DFT results

SOGGA predicts that Si on the Sn site (Si_Sn) (site 5 of 5) in monoclinic ordered Sn₀.₃₁₂₅Ge₀.₆₈₇₅ (space group Pm) (1 in 10) (remark: doubtful: it includes the strain energy of another functional's geometry) has a substitution energy of -0.11 eV.
PBEsol predicts that the (001) surface of NaIn2I3 (space group Immm) (14.3 Å film) has a theoretical smallest direct gap of 1.776 eV.
LDA gives triclinic Cu₂HPS₄ (space group P1) (remark: doubtful) a hole mass (harmonic mean over directions) of 1.033 m_e.
HSE06 gives a (101)-oriented surface of tetragonal VTi₂Ge₂ (space group P4/mbm) (7.7 Å film) a work function of 4.08 eV.
MACE-MPA-0 (machine-learned potential) gives a (112̄0)-oriented surface of hexagonal NiRh₃Ru₄ (space group P6̄m2) (6.7 Å film) a surface energy of 2.79 J/m2.
r²SCAN predicts that TaNb2W5 (space group I4/mmm) has a lattice constant a of 4.541 Å and a lattice constant c of 12.84 Å.
r²SCAN+rVV10 predicts that Li on the Ti site (Li_Ti) (12-fold site) in tetragonal Ti₅Se₄ (space group I4/m) (1 in 15) has a substitution energy of 0.57 eV.
HSE06 predicts that a (110)-oriented surface of rock salt InAs (space group Fm3̄m) (12.0 Å film) has a theoretical band gap of 0.00 eV. In the lab, bulk InAs (zincblende, F-43m) shows a band gap of 0.35 eV (298 K, direct).
r²SCAN predicts that Hf substituting for Zr (8-fold site) in Zr5Ge3N (space group P63/mcm) (3.33% Hf) has a lattice constant a of 7.992 Å, a lattice constant c of 5.659 Å, a mean distance from the doped site to its 8 nearest neighbours of 2.808 Å and a change in volume per atom of -0.115 %.
HSE06 predicts that orthorhombic RhVAs (space group Pnma) has a density of states within about 0.4 eV of the Fermi level of 0.433 states/eV per atom, a spin polarisation near the Fermi level of -4.23 % and a largest spin moment on one atom of 1.903 μB.
TM gives Ti on the Ta site (Ti_Ta) (site 1 of 2) in monoclinic TaTe₂ (space group C2/m) (1 in 9) (remark: doubtful: it includes the strain energy of another functional's geometry) a substitution energy of -0.66 eV.
r²SCAN+rVV10 gives I on the Br site (I_Br) in a sheet of YFBr₂ (1 in 18) an electron affinity of 3.55 eV.
LDA predicts that orthorhombic Sn₃GaCo₂ (space group Fmm2) has a density of states within about 0.4 eV of the Fermi level of 0.724 states/eV per atom.
BEEF-vdW predicts that a (100)-oriented surface of triclinic Au₃Ge₂ (space group P1̄) (9.8 Å film) (remark: doubtful: it includes the strain energy of another functional's geometry) has a surface energy of 0.51 J/m2.
PBEsol gives monoclinic ordered Ba₂CaSn₀.₅Ge₀.₅Te₄ (space group C2/m) an electron effective mass of 0.40 m_e.
HSE06 gives a (100)-oriented surface of tetragonal ZnCuSrGe₂ (space group P4/nmm) (6.4 Å film) a theoretical band gap of 0.00 eV.
HSE06 gives a (100)-oriented surface of tetragonal Zn₄Pt₂Sr (space group P4₂/mnm) (11.5 Å film) a density of states within about 0.2 eV of the Fermi level of 0.280 states/eV per atom.
PBEsol predicts that Ga on the Ni site (Ga_Ni) in tetragonal Al₂CuNiPt₂Ti₂ (space group P4̄m2) (1 in 4) has a density of states within about 0.4 eV of the Fermi level of 0.565 states/eV per atom.
SCAN+rVV10 predicts that Cu2CdGeS4 (space group I-42m) has an electron effective mass of 0.12 m_e.
PBEsol predicts that a neutral Se-site vacancy (V_Se) (site 2 of 2) in rhombohedral SnCr₄Se₈ (space group R3̄m) (26-atom cell) (remark: doubtful: the cells may differ in a second way, such as a distortion that only some of them made, so their differences needn't come from the stated change) has a density of states within about 0.4 eV of the Fermi level of 0.413 states/eV per atom and a spin polarisation near the Fermi level of 64.17 %.
HISS predicts that monoclinic InRh₄Ti₂Hf (space group C2/m) has a theoretical band gap of 0.00 eV.
r²SCAN predicts that a neutral As-site vacancy (V_As) (site 3 of 6) in triclinic GaIn₆As₆Sb (space group P1) (28-atom cell) has a mean outward shift of the defect site's first shell of neighbours of -0.165 Å and a largest shift of a host atom of 1.057 Å.
OFR2 predicts that Sc6Ga2N (space group Fm-3m) has a density of states within about 0.4 eV of the Fermi level of 0.880 states/eV per atom.
PBEsol predicts that neutral O at an interstitial site (Oᵢ) in monoclinic ordered In₀.₄Al₀.₆P₀.₄Sb₀.₆ (space group Cm) (30-atom cell, from the pure elements) has a formation energy of -3.07 eV.
r²SCAN+D3(BJ) gives As on the Se site (As_Se) in rhombohedral Sb₂S₂Se (space group R3̄m) (1 in 7) a lattice constant a of 3.928 Å, a lattice constant c of 28.07 Å, a mean distance from the doped site to its 6 nearest neighbours of 2.872 Å and a change in volume per atom of -0.606 %.
HISS predicts that rhombohedral OsBaF₆ (space group R3̄m) has a largest spin moment on one atom of 1.281 μB.
PBEsol gives a (101̄0)-oriented surface of hexagonal Nb₂TiC (space group P6₃/mmc) (10.6 Å film) a surface energy of 2.75 J/m2.
r²SCAN predicts that Pt substituting for Cu in Au2CuSn3 (space group P21/m) (1 in 4) has a density of states within about 0.4 eV of the Fermi level of 0.336 states/eV per atom.
HSE06 predicts that a (001)-oriented surface of monoclinic Nb₂Ti₃C₄ (space group C2/m) (13.1 Å film) (remark: doubtful: it includes the strain energy of another functional's geometry) has a surface energy of 2.60 J/m2.
PBEsol gives a neutral H interstitial in PdAu (space group C2/m) (36-atom cell, Au-rich) (remark: doubtful: this method may have relaxed the cell to another structure than the given one) a formation energy of -0.20 eV.
HSE06 gives Te on the Se site (Te_Se) (next to 3 Cd and 1 Zn) in trigonal ZnCd₂Se₃ (space group P31m) (1 in 18) (remark: doubtful: it includes the strain energy of another functional's geometry) a substitution energy of 0.60 eV.
r²SCAN+D3(BJ) gives a neutral Zn antisite on the Te site (Zn_Te) in trigonal ZnTe (space group P3̄m1) (36-atom cell, Zn-rich) a formation energy of 2.64 eV.